Calculated properties

- orthorhombic C2LiNa in Imm2: r²SCAN alloy formation enthalpy from the Immm parent compounds LiC and NaC 58.47 meV per atom
- HfGa2-type Al2Ti (001), film 12.1 angstroms in thickness: PBE total density of states (TDOS) at EF 0.397 states/eV per atom
- hexagonal BN in P-6m2: non-SCC DFTB+LJ (tight binding) (remark: doubtful) effective mass of electrons 0.80 m₀
- AgAl in P-6m2, (11-20) surface, 7.3 Å film: SevenNet-l3i5 (machine-learned potential) surface energy 0.92 J/m2
- orthorhombic O2Si in Imma, neutral oxygen vacancy (V_O) (site 1 of 3), 36-site supercell: LDA theoretical largest energy gap near the Fermi level 5.588 eV, theoretical electronic gap between occupied and empty levels 5.588 eV [experiment: undoped O2Si (amorphous, fused silica): band gap = 9.0 eV (298 K)]
- monoclinic Co5Ru (001) in P2/m, film 12.4 angstroms in thickness: PBE E_vac − EF 5.00 eV
- GeZrO4 in Cmmm, (100) surface, 9.8 Å film: rigid-ion Morse (force field) surface energy 2.33 J/m2
- MgSnO3 in R32, Ga substituting for Sn, 25% Ga: PBEsol total spin magnetic moment of the cell 0.998 μB, largest on-site spin moment 0.173 μB
- orthorhombic Cl8Li5MnNa in Immm: PBE heat of formation -1.70 eV/atom
- Zr6CN5 in C2/m, (100) surface, 9.8 Å film: PBE surface energy 2.43 J/m2
- Cs2Cu2TiSe4 in P42/mcm, Pt substituting for Cu, 1 in 8: PBEsol (remark: doubtful: the moment doesn't fit the electron count, so bands are partly filled on this k-mesh) theoretical largest energy gap near the Fermi level 0.871 eV, theoretical electronic gap between occupied and empty levels 0.000 eV
- monoclinic Ga4S2SeTe3 in Cm: LDA theoretical energy gap 0.00 eV
- 2H-Te2W in P63/mmc, two-dimensional structure, number of layers: 1: rVV10 heat of formation 0.13 eV/atom
- trigonal CdCl6Sn2 in P-31m: PBEsol (remark: doubtful) average high-frequency dielectric constant 4.907, static refractive index n(0) averaged over directions 2.215
- Ni3RuAl4 in Im-3m: PBEsol heat of formation -0.68 eV/atom
- rhombohedral Al2NP (11-20) in R3m, film 8.6 angstroms in thickness: PBEsol nearest-neighbor distance averaged over all atoms 1.984 angstrom, film thickness t from the outermost nuclear positions 7.987 angstrom, shortest interatomic distance d_min 1.814 angstrom